At the GGA-PBEsol level, a (010) film of Sc6SiSe5 (about 12 Å thick ({110} on the underlying cubic axes), with Fe for the outermost Sc) shows a work function of 4.83 eV.
At the PBEsol+DMFT level, Nb_{Bi} in GeBi2Te4 (space group R-3m, No. 166) (site fraction 1/8) shows a largest long-lived d-shell local moment in the paramagnetic state of 1.912 Bohr magnetons and a largest instantaneous d-shell moment m_inst of 2.401 Bohr magnetons.
At the r²SCAN level, Ta_{Sn} in Ca2SnO4 (calcium orthostannate) (space group Pbam, No. 55) (site fraction 1/4) shows a ΔE_sub of -2.91 eV.
According to r2SCAN+D3(BJ)-ATM, neutral V_{Se} in CuIn2S2Se2 (space group C2, No. 5) (pure-element reservoirs, 35-atom supercell) (remark: doubtful: it includes the strain energy of another functional's geometry) has a formation enthalpy of 1.04 eV.